DFT results

rigid-ion Morse (force field) gives Zn8Sn3GeO16 in Cm an average volume per atom of 11.0 Å3/atom.

SOGGA gives Cu2PbTe3 in Imm2 an average volume per atom of 28.5 Å3/atom.

EAM (force field) gives CoCu3 in R-3m an average volume per atom of 11.7 Å3/atom.

MACE-MPA-0 (machine-learned potential) predicts that Ga2Al2As3Sb in Cmm2 has an average volume per atom of 25.0 Å3/atom.